According to DFT-PBEsol, the (100) surface of SrAg2GaS4 in I-42m (16.8 Å film) (remark: doubtful: the cells may differ in a second way, such as a distortion that only some of them made, so their differences needn't come from the stated change) has a surface formation energy of 0.45 J m⁻². At the DFT-PBEsol level, a (11-20)-oriented GaPdSrBa surface in R3m, no. 160 (8.9 Å film) shows a surface formation energy of 0.60 J m⁻². At the DFT-r2SCAN level, the (11-20) surface of CdInAsS in R3m (6.3 Å film) shows a surface formation energy of 0.53 J m⁻². According to DFT-r2SCAN, a (010)-oriented Sn2Ni2Sr2N surface in C2/m, no. 12 (10.4 Å film) has a surface formation energy of 1.03 J m⁻². According to DFT-r2SCAN, a (11-20)-oriented InNb4B2P surface in P-6m2, no. 187 (6.5 Å film) has a surface formation energy of 2.71 J m⁻². At the r2SCAN+SOC level, a (100)-oriented PdRbCsS2 surface in Imm2, no. 44 (11.0 Å film) shows a surface formation energy of 0.69 J m⁻². At the MS0 level, a (110)-oriented Li2NaSb surface in Fm-3m, no. 225 (16.7 Å film) (remark: doubtful: it includes the strain energy of another functional's geometry) shows a surface formation energy of 0.53 J m⁻². At the DFT-r2SCAN level, a (001)-oriented Ru2Si surface in C2/m, no. 12 (5.4 Å film) shows a surface formation energy of 2.61 J m⁻². At the BEEF-vdW level, a (110)-oriented SnRh2 surface in Pnma, no. 62 (10.0 Å film) (remark: doubtful: it includes the strain energy of another functional's geometry) shows a surface formation energy of 1.58 J m⁻². According to DFT-PBEsol, a (100)-oriented Ga5Ti2 surface in P4/mbm, no. 127 (13.6 Å film) has a surface formation energy of 1.74 J m⁻². At the DFT (LDA) level, a (001)-oriented Sc3SiSe surface in P21/m, no. 11 (15.1 Å film) (remark: doubtful: it includes the strain energy of another functional's geometry) shows a surface formation energy of 1.11 J m⁻². According to PET-OMAD-S (machine-learned potential), the (110) surface of Ti2V2Ir in I4/mmm (8.6 Å film) has a surface formation energy of 2.26 J m⁻². According to DFT-PBEsol, a (010)-oriented AuAg3S2 surface in Ibam, no. 72 (12.7 Å film) has a surface formation energy of 0.27 J m⁻². At the DFT-HSE06 level, a (100)-oriented ZrLi2O3 surface in Cmmm, no. 65 (10.5 Å film) shows a surface formation energy of 0.98 J m⁻². According to DFT-r2SCAN, the (110) surface of Au5Ag2 in C2/c (9.3 Å film) has a surface formation energy of 1.01 J m⁻². According to DFT-PBEsol, a (001)-oriented VLaO4 surface in I41/a, no. 88 (14.8 Å film) has a surface formation energy of 0.65 J m⁻². At the DFT-r2SCAN level, a (100)-oriented Cu2AuSiS4 surface in I-42m, no. 121 (10.7 Å film) shows a surface formation energy of 0.50 J m⁻². According to DFT-r2SCAN, a (100)-oriented ordered In0.8Al0.2As surface in I-4, no. 82 (9.5 Å film) has a surface formation energy of 0.90 J m⁻². At the DFT-PBEsol level, the (11-20) surface of RuCo2Ni in R3m (3.8 Å film) shows a surface formation energy of 2.85 J m⁻². At the Stillinger-Weber (force field) level, the (010) surface of CdZnSSe in Pm (18.1 Å film) shows a surface formation energy of 0.89 J m⁻². According to DFT-r2SCAN, the (100) surface of Zr5TiC6 in C2/m (13.8 Å film) has a surface formation energy of 1.62 J m⁻². At the TM level, a (010)-oriented InZnNO surface in Pmc21, no. 26 (11.6 Å film) (remark: doubtful: it includes the strain energy of another functional's geometry) shows a surface formation energy of 1.75 J m⁻². According to DFT-HSE06, a (110)-oriented CsCl-type AgLa surface (15.9 Å film) (remark: doubtful: it includes the strain energy of another functional's geometry) has a surface formation energy of 0.78 J m⁻². According to DFT-HSE06, the (0001) surface of Hf2CuZn6 in P-3m1 (11.1 Å film) (remark: doubtful: it includes the strain energy of another functional's geometry) has a surface formation energy of 1.16 J m⁻². At the DFT-PBEsol level, a (010)-oriented ordered Hg0.75Zn0.25S surface in Cm, no. 8 (4.0 Å film) shows a surface formation energy of 0.22 J m⁻². At the DFT-r2SCAN level, a (11-20)-oriented corundum-type In2S3 surface (9.9 Å film) shows a surface formation energy of 0.57 J m⁻². According to DFT-PBEsol, a (10-11)-oriented Mn3Ge2 surface in R-3m, no. 166 (16.8 Å film) (remark: doubtful) has a surface formation energy of 1.64 J m⁻². According to OFR2, a (001)-oriented Ni2Ir surface in I4/mmm, no. 139 (5.1 Å film) has a surface formation energy of 2.44 J m⁻². According to PET-OMat-S (machine-learned potential), a (11-20)-oriented CuNi2Y surface in R-3m, no. 166 (8.1 Å film) has a surface formation energy of 1.54 J m⁻². At the rev-vdW-DF2 level, a (100)-oriented TlLi2AsS4 surface in I-42m, no. 121 (6.6 Å film) (remark: doubtful: it includes the strain energy of another functional's geometry) shows a surface formation energy of 0.39 J m⁻². According to DFT-PBEsol, a (10-10)-oriented Pd2Te3 surface in P-3m1, no. 164 (3.5 Å film) has a surface formation energy of 0.38 J m⁻². According to mBEEF, a (100)-oriented IrZrAs surface in Imm2, no. 44 (6.2 Å film) (remark: doubtful: it includes the strain energy of another functional's geometry) has a surface formation energy of 1.79 J m⁻².